Calculated properties

CsRbRuCl4Br2 [I-4m2, #119]; DFT (PBEsol); bulk modulus 13 GPa
Li4SrBi2 [R-3m, #166]; PET-MAD-S 1.6 (machine-learned potential); bulk modulus 28 GPa